Simulation summary

crystal, symmetry, system, theory, result
L21 HfCu2Al, -, -, optB88-vdW, N(E) within ~0.4 eV of EF 0.293 states/eV per atom
MnFe14Zn, Cmmm, "neutral Fe vacancy (site 1 of 6), 32-atom cell", DFT (r2SCAN), average displacement of first-nearest-neighbor atoms away from the defect site -0.138 Å; largest host-atom relaxation distance 0.199 Å
Na2TiTeO6, R-3, -, hybrid DFT (HSE06), ΔEf -2.0 eV per atom
intermetallic CeNiZn, P-62m, -, DFT (PBEsol), N(E) within ~0.4 eV of EF 2.095 states/eV per atom
C40 CrSi2, P6222, "Au substituting for Cr (AuCr), 1 in 9", PBEsol+SOC, total spin moment ms of the cell 0.995 Bohr magnetons; largest on-site spin moment 0.366 Bohr magnetons; largest magnitude of the atomic orbital moment μL 0.003 Bohr magnetons
(010) InAl4PAs4 surface, Cm, 6.1 Å film, rMS-RPBEl, ionization energy 5.4 eV
scandium indium aluminum carbide Sc2InAlC, P4/mmm, -, hybrid DFT (HSE06), ΔEf -0.6 eV per atom
lanthanum zinc platinum oxide La2ZnPtO6, R-3, -, DFT (PBEsol), stiffness matrix element C13 121.6 GPa; stiffness matrix element C33 224.0 GPa; stiffness matrix element C44 54.77 GPa; Poisson's ratio νH in the Hill approximation 0.361; polycrystalline P-wave velocity 5.273 km/s; polycrystalline transverse sound velocity 2.457 km/s